Calculated properties

| crystal | case | method | remark | result |
|---|---|---|---|---|
| cyclic C(C(CH)(CH2))CCHC(CH2)CHCH adsorbed on Ru(10-15) | - | r²SCAN+rVV10//rev-vdW-DF2 | the same calculation in rev-vdW-DF2 missed its lab check | formation energy relative to CH4(g) and H2(g) 8.12 eV |
| CH3C(CH3)N on the (110) surface of molybdenum | - | RPBE//rev-vdW-DF2 | the same calculation in rev-vdW-DF2 missed its lab check | energy of formation from CH4(g), NH3(g) and H2(g) 2.14 eV |
| substitutional nitrogen impurity (N_O) in an amorphous oxide of In and Zn in the atomic ratio 2:1 | on O site, pre-defect bond distances 2.09 Å to Zn and 2.15/2.17/2.21 Å to In, EC − EF = 0, w.r.t. ½N2 and ½O2 | HSE06 (relaxed in HSE06) | a learned potential made the glass; not checked against measurements, and a related check on crystals missed; one site in one model; the glass itself moved as HSE06 relaxed it | E^f (q = +1) 4.78 eV; E^f (q = 0) 4.71 eV; E^f (q = -1) 4.32 eV |
| H2O impurity (one molecule, intact or as two OH) in underdense amorphous InGaZnO4 (5.24 g/cm³) | at a site beside a void where it rests at charge 0 as two hydroxyls, with O bonded to Ga at 1.89 Å, In at 2.20 Å, and O bonded to Zn at 2.11 Å, Zn at 2.12 Å, In at 2.28 Å, Fermi level at the conduction band minimum, against water vapour | HSE06 | a learned potential made the glass; not checked against measurements, and a related check on crystals missed; without dispersion; one site in one model; includes a lasting rearrangement of the glass | E^f (q = 0) -1.25 eV |
| CH3N(CH2)CHCH(O)N(CH3)CH3 on the (0001) surface of cobalt | - | rev-vdW-DF2 | this method missed its lab check | E_f (vs. CH4(g), NH3(g), H2O(g), H2(g)) 5.66 eV |
| CH2 on Al/Ni-terminated NiAl(110) in the presence of preadsorbed CH3 (5.3 × 10¹⁴ cm⁻²) | 0.94 nm² surface supercell | RPBE//rev-vdW-DF2 | the same calculation in rev-vdW-DF2 missed its lab check on clean surfaces | formation energy relative to CH4(g) and H2(g) 1.79 eV; change in adsorption energy relative to the clean surface (positive = weaker binding) -0.17 eV |
| F on O's site in amorphous In-Zn oxide (In:Zn = 5:1) | mean over sites, Fermi level at the conduction band minimum, against ½F2 and ½O2 | HSE06 | a learned potential made the glass; not checked against measurements; some sites trap no further electrons | E^f (q = +1) -1.68 eV |
| an O vacancy near the interface of SiO2 on 4H-SiC(11-20) | 4.0 Å into the amorphous SiO2 from interface 2, at a site bonded to 2 Si, Fermi level at the VBM of 4H-SiC, against O2 molecules | r2SCAN | one site in one model; not checked against measurements | defect formation energy E_f for q = 0 5.83 eV |
| SiCH3 adsorbate on (021)-oriented C49 TiSi2 terminated by its Si plane (lattice constants a < c < b) | - | optB88-vdW//rev-vdW-DF2 | the same calculation in rev-vdW-DF2 missed its lab check | energy of formation from CH4(g), SiH4(g) and H2(g) -0.35 eV |
| PH2 adsorbed on Rh(111) | - | rev-vdW-DF2 | this method missed its lab check; some starts fell apart, so it may be short-lived | formation energy relative to PH3(g) and H2(g) -2.01 eV |
| CNH2 on the (111) surface of copper | - | r²SCAN+rVV10//rev-vdW-DF2 | the same calculation in rev-vdW-DF2 missed its lab check | energy of formation from CH4(g), NH3(g) and H2(g) 2.45 eV |
| Mo(NH3)Cp adsorbed on Mo/N-terminated β-Mo2N(001) | - | RPBE//rev-vdW-DF2 | the same calculation in rev-vdW-DF2 missed its lab check | energy of formation from Mo(s), CH4(g), NH3(g) and H2(g) 6.62 eV |
| single O2 molecule in an interstitial position in amorphous 1:5 Ga-Zn oxide | referenced to O2 gas with the Fermi level at the bottom of the conduction band, in the configuration beside a void that for defect charge 0 is triplet O2, one oxygen atom bonded to no metal and the other to zinc at 2.46 Å | r2SCAN | a learned potential made the glass; not checked against measurements, and a related check on crystals missed; without dispersion; one site in one model | E^f (q = 0) 0.25 eV |
| Ru(acac)(CO)2 adsorbed on Ru/Si-terminated CsCl-type RuSi(110) | acac: acetylacetonate | RPBE//rev-vdW-DF2 | the same calculation in rev-vdW-DF2 missed its lab check | energy of formation from Ru(s), CH4(g), H2O(g) and H2(g) 10.20 eV |
| substitutional F at the O site in a-InGaZnO with In:Ga:Zn = 1:2:1 | average over sites, Fermi energy at the conduction band bottom, with respect to ½F2 and ½O2 | HISS | a learned potential made the glass; not checked against measurements | E^f (q = +1) -0.44 eV |
| SiCl2F adsorbed on NiSi(111) exposing both Ni and Si atoms | - | r²SCAN+rVV10//rev-vdW-DF2 | the same calculation in rev-vdW-DF2 missed its lab check | E_f (vs. HF(g), SiH4(g), HCl(g), H2(g)) -4.15 eV |
| +2 charged peroxide defect (self-trapped holes) in amorphous indium gallium zinc oxide (In:Ga:Zn = 4:2:3) | on atoms within a few Å of an O site at the VBM, initially bonded to Zn (1.93 Å), Zn (2.02 Å) and In (2.06 Å), EF at the CBM, relative to the defect-free film | HSE06 | a learned potential made the glass; not checked against measurements, and a related check on crystals missed; one site in one model | E^f (q = +2) 2.86 eV |
| substitutional N at the O site in a-InGaZnO with In:Ga:Zn = 1:3:2 | O site with d(O–Ga) = 1.84, 2.01 Å and d(O–Zn) = 1.98, 2.16 Å in the defect-free cell, εF at CBM, μ = ½E(N2) and ½E(O2) | HSE06 | a learned potential made the glass; not checked against measurements, and a related check on crystals missed; one site in one model | E^f (q = +1) 5.25 eV; E^f (q = -1) 3.18 eV |
| interstitial O2 molecule in 3:1:2 amorphous In-Ga-Zn oxide (ratio In:Ga:Zn) | at a site beside a void where it rests at charge 0 as a triplet O2 molecule, with O bonded to In at 2.64 Å, and O bonded to In at 2.53 Å, In at 2.59 Å, Fermi level at the conduction band minimum, against O2 gas | HSE06 | a learned potential made the glass; not checked against measurements, and a related check on crystals missed; without dispersion; one site in one model | E^f (q = 0) 2.11 eV; E^f (q = -1) 1.03 eV; E^f (q = -2) 0.09 eV |
| substitutional chlorine impurity (Cl_O) in an amorphous oxide of Ga and Zn in the atomic ratio 1:2 | on O site, pre-defect bond distances 1.89 Å to Ga and 1.96/2.01/2.02 Å to Zn, EC − EF = 0, w.r.t. ½Cl2 and ½O2 | DD-PBE0 | a learned potential made the glass; not checked against measurements; one site in one model; the ion has left its site, so it's more like an interstitial near a neutral vacancy; includes a lasting rearrangement of the glass | E^f (q = -1) 2.10 eV |
| SiH/IrSi(011), Si-terminated, axes b < a < c | - | r²SCAN+rVV10//rev-vdW-DF2 | the same calculation in rev-vdW-DF2 missed its lab check | formation energy relative to SiH4(g) and H2(g) -1.04 eV |
| substitutional nitrogen impurity (N_O) in an amorphous oxide of In and Ga in the atomic ratio 2:1 | site: O, original coordination: 2 Ga (1.86, 1.94 Å) + 1 In (2.26 Å), Fermi level: CBM, reference states: ½N2 and ½O2 | HISS | a learned potential made the glass; not checked against measurements, and a related check on crystals missed; a single hole may be bound too weakly; one site in one model | E^f (q = 0) 4.90 eV |
| COH adsorbed on Si-terminated TaSi2(10-12) | - | RPBE//rev-vdW-DF2 | the same calculation in rev-vdW-DF2 missed its lab check | energy of formation from CH4(g), H2O(g) and H2(g) 2.39 eV |
| N on O's site in amorphous In2O3 | at an O site originally bonded to In at 2.09 Å, In at 2.14 Å, In at 2.17 Å, Fermi level at the conduction band minimum, against ½N2 and ½O2 | HISS | a learned potential made the glass; not checked against measurements, and a related check on crystals missed; one site in one model | E^f (q = +1) 4.76 eV; E^f (q = -1) 4.29 eV |